W6AlSi in Pm-3
functional: PBEsol
Poisson's ratio (Hill): 0.270
isotropic aggregate VP: 5.496 km/s
transverse wave speed cT in a polycrystalline solid: 3.084 km/s
Debye temperature ΘD from the average sound velocity: 414.9 K